Calculated properties

DFT-r2SCAN gives Te on the O site (Te<sub>O</sub>) in monoclinic hafnium oxide (lowest-energy configuration for each charge state) (remark: not checked against measurements) a min eig(P<sub>ij</sub>), elastic dipole tensor, q = +2, E<sub>F</sub> − E<sub>VBM</sub> = 0 (positive for expansion) of 13.1 eV, a median eigenvalue of P<sub>ij</sub> for q = +2 and E<sub>F</sub> = E<sub>v</sub> (positive = lattice expansion) of 20.4 eV and a maximum principal elastic dipole, charge +2, E<sub>F</sub> − E<sub>VBM</sub> = 0 (positive for expansion) of 31.0 eV.